Simulation summary

| Compound | Space group | Functional | Result | experimental value |
|---|---|---|---|---|
| TaScS4 | P2 | HSE | theoretical least direct gap 1.42 eV | - |
| LiMgN | R-3m | r2SCAN+rVV10 with independent particles and HSE06's gap | electronic permittivity by independent particles 4.46; spread of the onset of absorption between polarisations 0.51 eV; limiting solar efficiency of a film 500 nm thick 5.9 %; absorption coefficient at 589 nm 0.00 per μm | - |
| LiH2PO4 | Fdd2 | a learned potential | height above the crystal of the lowest other structure that a search finds, as a learned potential, and not DFT, relaxes both -72 meV per atom | - |
| KCsCl2F2 | I4mm | HSE | theoretical band gap 4.54 eV | - |
| TbRb3F6 | I4/m | a symmetry test for piezoelectricity | largest harvesting figure e31,f²/ε 0.0 GPa; hydrostatic piezoelectric coefficient 0.0 pC/N; largest piezoelectric shear coefficient 0.0 pC/N; largest coupling of a shear thickness vibration 0.0 % | - |
| vanadium(V) oxide | C2/m | r2SCAN+rVV10 | density-of-states mass of the electrons 6.38 mₑ; electron mass in the lightest direction 2.27 mₑ; electron mass in the heaviest direction 42.98 mₑ; electrons' distance to the next band at their edge 0.05 eV; density-of-states mass of the holes 6.89 mₑ; hole mass in the lightest direction 3.09 mₑ | - |
| RuZrSi | P-62m | r2SCAN, from the Fermi surface | mean plasma frequency 4.06 eV | - |
| CsBe4(BO3)3 | Pnma | r²SCAN | density 3.17 g/cm³; energy above competing phases -5 meV/atom; cohesive energy 6.31 eV/atom | density = 3.176 g/cm³ (calculated from X-ray cell, X-ray diffraction) |
| Zr2CeO6 | Pca2_1 | r²SCAN | density 6.35 g/cm³; energy above competing phases 43 meV/atom; cohesive energy 7.29 eV/atom | - |
| MoTi3C4 | Pm-3m | r²SCAN | formation energy -0.76 eV/atom | - |
| BaTe2O5 | P2/c | r²SCAN | net magnetic moment 0.00 μB/atom | - |
| Al3Fe8B6 | Cmmm | r²SCAN | density 6.12 g/cm³; energy above competing phases 46 meV/atom; cohesive energy 5.26 eV/atom; states at Fermi level 0.48 per eV per atom | - |